According to DFT (PBEsol), MgPd2Zn (P4/mmm) has a bulk modulus of 130 GPa.